Calculated properties

α-quartz SiO2 [P3221], Sn on Si's site next to a vacancy of O, charge -1, spin 1/2, about C1 symmetry, nucleus: O with 2 Si at 1.61 to 1.62 Å, 3.35 Å from the atom with the most spin by DD-PBE0 on HSE06 geometries => isotropic ¹⁷O hyperfine coupling a -15.6 MHz, axial ¹⁷O hyperfine coupling b (A∥ = a + 2b) -1.45 MHz, quadrupole coupling eQVzz/h of ¹⁷O -5.69 MHz, net spin on the atom (in its Voronoi cell) 0.028 electrons
ferroelectric orthorhombic hafnium oxide, vacancy on the Hf sublattice, charge -1, spin 1/2, about C1 symmetry, nucleus: O with 1 O at 1.32 Å and 1 Hf at 2.40 Å, part of the defect and with the most spin by PBEsol on HSE06 geometries (remark: the state is in doubt; the electron may be partly the host's own) => isotropic ¹⁷O hyperfine coupling a -25.8 MHz, axial ¹⁷O hyperfine coupling b (A∥ = a + 2b) -89.9 MHz, quadrupole coupling eQVzz/h of ¹⁷O 15.3 MHz, net spin on the atom (in its Voronoi cell) 0.538 electrons